First-principles data

BiSbSeTe2 in Pm, P-for-Te substitution (next to 2 Bi and 1 Sb), 12.5% P doping by r2SCAN+D3(BJ) => calculated maximum gap around the Fermi energy 0.208 eV, calculated energy gap between occupied and unoccupied states 0.000 eV
Na5LiC6 in Imm2, (010) facet, 18.2 Å thin film by r²SCAN => average nearest-neighbor distance ⟨dNN⟩ 1.882 Å, vertical distance between the film's topmost and bottommost nuclei 16.11 Å, closest atom–atom distance 1.250 Å
4H diamond (carbon), (0001) facet, H-terminated 4.1 Å slab by r²SCAN => VBM depth below vacuum 4.11 eV
CdZn5S3Se3 in Cm by LDA => formation energy per atom -0.72 eV atom⁻¹
NiB in Cmcm by PBE => formation energy per atom -0.23 eV atom⁻¹; vs lab value: formation enthalpy = -46.4 kJ/mol (orthorhombic, 298 K)
Si2GeSn in P3m1, neutral Si-on-Ge antisite defect, pure-element reservoirs, 36-atom supercell by LDA (remark: doubtful: it includes the strain energy of another functional's geometry) => E_f 0.06 eV
Nb4AsP3 in Cc, Se-for-P substitution (site 2 of 3), sublattice concentration 1/12 by PW91 (remark: doubtful: it includes the strain energy of another functional's geometry) => energy of substitution 0.58 eV
NiTi2 in Fm-3m, (111) facet, 6.7 Å thin film by PBEsol => calculated band gap Eg 0.00 eV